With LAK on r2SCAN geometries, we obtain for an In atom (neighbours O at 2.10, 2.16, 2.22, 2.23, 2.24 and 2.27 Å; nearest metal Zn at 3.10 Å; 5.0 Å from the defect) at an O vacancy (charge +1; the missing O was bonded to 2 In, 1 Ga and 1 Zn; nearest metals Ga at 1.9 Å, Zn at 2.0 Å, In at 2.2 Å, In at 2.3 Å and Ga at 3.7 Å) in InGaZnO₄ (amorphous, quench rate = 270 K/ps) (remark: a learned potential made the glass; it may ionize in a larger cell; this form is never the stable one in HSE06) a site-projected s spin magnetisation (PAW sphere) of 0.007 electrons, a p contribution to the atom's net spin in its projector augmented-wave (PAW) sphere of 0.003 electrons and an atomic d spin population ρd within the PAW radius of 0.001 electrons.

Calculations on an O atom (neighbours Ga at 1.91 Å (which has 3 O), Zn at 1.99 Å (4 O), In at 2.09 Å (5 O), Zn at 2.10 Å (5 O); 2.51 Å from the defect) at an O vacancy (charge +1; the missing O was bonded to 1 In and 2 Ga; nearest metals Ga at 1.8 Å, Ga at 2.0 Å, In at 2.3 Å, Ga at 3.4 Å and Zn at 3.6 Å) in amorphous mixed oxide of indium, gallium and zinc in the atomic proportions 2:3:1 with HSE06 on r2SCAN geometries (remark: a learned potential made the glass; this form is never the stable one in HSE06) yield a site-projected s spin magnetisation (PAW sphere) of 0.011 electrons and a p contribution to the atom's net spin in its projector augmented-wave (PAW) sphere of 0.063 electrons.

With LAK on r2SCAN geometries, we obtain for an O atom (neighbours Ga at 1.81 Å (which has 3 O), In at 2.11 Å (5 O), In at 2.16 Å (7 O); 2.25 Å from the defect) at an O vacancy holding one H (charge 0; as H on metal; the missing O was bonded to 3 In and 1 Ga; nearest metals In at 1.8 Å, In at 2.4 Å, Ga at 2.5 Å, In at 3.5 Å and In at 3.6 Å) in amorphous mixed oxide of indium, gallium and zinc in the atomic proportions 2:1:1 (remark: a learned potential made the glass; this form is never the stable one in HSE06) a site-projected s spin magnetisation (PAW sphere) of 0.005 electrons and a p contribution to the atom's net spin in its projector augmented-wave (PAW) sphere of 0.085 electrons.

Calculations on a Ga atom (neighbours O at 1.88, 1.93, 1.93 and 2.07 Å; nearest metal Zn at 2.81 Å; 1.76 Å from the defect) at an O vacancy (charge +1; the missing O was bonded to 2 Ga and 1 Zn; nearest metals Ga at 1.5 Å, Ga at 1.8 Å, Zn at 2.0 Å, In at 3.2 Å and Zn at 3.2 Å) in amorphous In-Ga-Zn oxide (In:Ga:Zn = 1:1:2) with r2SCAN meta-GGA (remark: a learned potential made the glass; the structure isn't a minimum in HSE06; this form is never the stable one in HSE06) yield a site-projected s spin magnetisation (PAW sphere) of 0.021 electrons, a p contribution to the atom's net spin in its projector augmented-wave (PAW) sphere of 0.047 electrons and an atomic d spin population ρd within the PAW radius of 0.015 electrons.

Calculations on an H atom (neighbours Ga at 1.58 Å (which has 3 O); nearest O at 2.54 and 2.59 Å) at an O vacancy holding two H (charge +1; as one H on metal and a hydroxyl; the missing O was bonded to 3 Ga; nearest metals Ga at 2.0 Å, Ga at 2.2 Å, Ga at 2.6 Å, Ga at 2.7 Å and Ga at 2.9 Å) in amorphous Ga₂O₃ (a-Ga₂O₃) with LAK on r2SCAN geometries (remark: a learned potential made the glass; this form is never the stable one in HSE06) yield a site-projected s spin magnetisation (PAW sphere) of 0.005 electrons.

Calculations on a Zn atom (neighbours O at 1.95, 1.98 and 2.04 Å; H at 1.69 Å; nearest metal Zn at 2.74 Å; 1.69 Å from the defect) at interstitial H (charge 0; as H on metal; nearest metals Zn at 1.7 Å, Zn at 1.7 Å, Ga at 2.9 Å, Zn at 3.0 Å and Zn at 3.1 Å) in amorphous gallium zinc oxide with an atomic Ga:Zn ratio of 1:5 with r2SCAN meta-GGA (remark: a learned potential made the glass; the structure isn't a minimum in HSE06; this form is never the stable one in HSE06) yield a site-projected s spin magnetisation (PAW sphere) of 0.002 electrons, a p contribution to the atom's net spin in its projector augmented-wave (PAW) sphere of 0.020 electrons and an atomic d spin population ρd within the PAW radius of 0.028 electrons.

With HSE06 on r2SCAN geometries, we obtain for a Ga atom (neighbours O at 1.85, 1.88, 1.90 and 2.01 Å; H at 1.84 Å; nearest metal In at 3.05 Å; 1.84 Å from the defect) at interstitial H (charge 0; as H on metal; nearest metals Ga at 1.8 Å, In at 2.0 Å, Zn at 2.4 Å, In at 2.5 Å and Ga at 2.8 Å) in amorphous In-Ga-Zn oxide (In:Ga:Zn = 3:2:1) (remark: a learned potential made the glass; the structure isn't a minimum in HSE06; this form is never the stable one in HSE06) a site-projected s spin magnetisation (PAW sphere) of -0.006 electrons, a p contribution to the atom's net spin in its projector augmented-wave (PAW) sphere of -0.004 electrons and an atomic d spin population ρd within the PAW radius of 0.011 electrons.

With LAK on r2SCAN geometries, we obtain for a Zn atom (neighbours O at 1.97, 2.03, 2.07, 2.13 and 2.14 Å; nearest metal Ga at 2.79 Å; 3.32 Å from the defect) at interstitial H (charge 0; as H on metal; nearest metals Zn at 1.8 Å, Zn at 2.4 Å, Ga at 2.7 Å, Ga at 2.8 Å and In at 3.3 Å) in amorphous mixed oxide of indium, gallium and zinc in the atomic proportions 1:3:6 (remark: a learned potential made the glass; the structure isn't a minimum in HSE06; this form is never the stable one in HSE06) a site-projected s spin magnetisation (PAW sphere) of -0.001 electrons, a p contribution to the atom's net spin in its projector augmented-wave (PAW) sphere of -0.001 electrons and an atomic d spin population ρd within the PAW radius of 0.001 electrons.

With LAK on r2SCAN geometries, we obtain for an In atom (neighbours O at 2.13, 2.15, 2.16, 2.19, 2.20 and 2.26 Å; nearest metal Zn at 2.90 Å; 5.13 Å from the defect) at an O vacancy holding one H (charge 0; as H on metal; the missing O was bonded to 1 In and 2 Ga; nearest metals In at 1.5 Å, Ga at 1.8 Å, Zn at 2.3 Å, Ga at 2.8 Å and Zn at 3.7 Å) in amorphous mixed oxide of indium, gallium and zinc in the atomic proportions 1:2:1 (remark: a learned potential made the glass; this form is never the stable one in HSE06) a site-projected s spin magnetisation (PAW sphere) of 0.002 electrons, a p contribution to the atom's net spin in its projector augmented-wave (PAW) sphere of 0.002 electrons and an atomic d spin population ρd within the PAW radius of 0.001 electrons.

With r2SCAN meta-GGA, we obtain for a Zn atom (neighbours O at 1.98, 2.00, 2.02 and 2.04 Å; H at 1.77 Å; nearest metal Zn at 3.00 Å; 1.77 Å from the defect) at an O vacancy holding two H (charge +1; as two H on metals; the missing O was bonded to 4 Zn; nearest metals Zn at 1.7 Å, Zn at 2.0 Å, Zn at 2.5 Å, Zn at 3.2 Å and Zn at 3.5 Å) in amorphous indium zinc oxide with an atomic In:Zn ratio of 1:3 (remark: a learned potential made the glass; the structure isn't a minimum in HSE06; this form is never the stable one in HSE06) a site-projected s spin magnetisation (PAW sphere) of -0.011 electrons, a p contribution to the atom's net spin in its projector augmented-wave (PAW) sphere of -0.010 electrons and an atomic d spin population ρd within the PAW radius of 0.080 electrons.

Calculations on an O atom (neighbours In at 2.11 Å (which has 5 O), In at 2.14 Å (5 O), In at 2.14 Å (5 O); 2.38 Å from the defect) at an O vacancy (charge +1; the missing O was bonded to 3 In and 1 Zn; nearest metals Zn at 1.8 Å, In at 2.1 Å, In at 2.2 Å, In at 2.8 Å and Zn at 3.0 Å) in amorphous mixed oxide of indium, gallium and zinc in the atomic proportions 5:1:3 with LAK on r2SCAN geometries (remark: a learned potential made the glass; it may ionize in a larger cell; this form is never the stable one in HSE06) yield a site-projected s spin magnetisation (PAW sphere) of 0.007 electrons and a p contribution to the atom's net spin in its projector augmented-wave (PAW) sphere of 0.034 electrons.

Calculations on an H atom (neighbours Ga at 1.56 Å (which has 3 O), Zn at 1.98 Å (4 O), Zn at 2.03 Å (4 O); nearest O at 2.36 and 2.45 Å) at an O vacancy holding one H (charge 0; as H on metal; the missing O was bonded to 2 Ga and 2 Zn; nearest metals Zn at 1.8 Å, Ga at 1.9 Å, Zn at 2.2 Å, Ga at 2.3 Å and Ga at 3.2 Å) in amorphous gallium zinc oxide with an atomic Ga:Zn ratio of 5:1 with LAK on r2SCAN geometries (remark: a learned potential made the glass; this form is never the stable one in HSE06) yield a site-projected s spin magnetisation (PAW sphere) of 0.003 electrons.

With LAK on r2SCAN geometries, we obtain for an H atom (neighbours Zn at 1.68 Å (which has 4 O), In at 2.39 Å (5 O); nearest O at 2.44 and 2.60 Å) with the most spin in its sphere at interstitial H (charge 0; as H on metal; nearest metals Zn at 1.7 Å, In at 2.4 Å, Zn at 2.8 Å, In at 2.9 Å and Zn at 3.1 Å) in amorphous indium zinc oxide with an atomic In:Zn ratio of 1:2 (remark: a learned potential made the glass; the structure isn't a minimum in HSE06; this form is never the stable one in HSE06) a site-projected s spin magnetisation (PAW sphere) of 0.184 electrons.

Calculations on an H atom (neighbours Zn at 1.76 Å (which has 4 O), Zn at 1.85 Å (4 O); nearest O at 2.41 and 2.43 Å) with the most spin in its sphere at interstitial H (charge 0; as H on metal; nearest metals Zn at 1.8 Å, Zn at 1.8 Å, In at 3.6 Å, In at 3.6 Å and Zn at 3.6 Å) in amorphous indium zinc oxide with an atomic In:Zn ratio of 1:1 with HSE06 on r2SCAN geometries (remark: a learned potential made the glass; this form is never the stable one in HSE06) yield a site-projected s spin magnetisation (PAW sphere) of 0.242 electrons.